{"compound": "Ti4PbSn", "space_group": "P-6m2", "method": "DFT-r2SCAN", "density [g/cc]": 7.699, "mean nearest-neighbor separation [Å]": 2.765, "lattice parameter a [Å]": 4.771, "c-axis length [Å]": 5.660, "mean bond length between the Pb site and its 11 nearest neighbours [Å]": 2.961}
{"compound": "CaTiN2", "space_group": "I41/amd, #141", "method": "DFT-HSE06", "remark": "doubtful", "computed bandgap [eV]": 0.38}